Calculated properties

Ir₂RhTa [P4/mmm] was studied in SCAN, where its density of states within about 0.2 eV of the Fermi level equals 0.352 states/eV per atom and its mean Fermi velocity equals 6.256 10⁵ m/s.